First-principles data

ordered Ga₀.₅Al₀.₅N in R3̄m, under 3 GPa; mBEEF; mean atomic volume: 8.6 A^3/atom
SnZnCu₂S₂Te₂ in Fmm2, under 4 GPa; PBEsol; mean atomic volume: 22.2 A^3/atom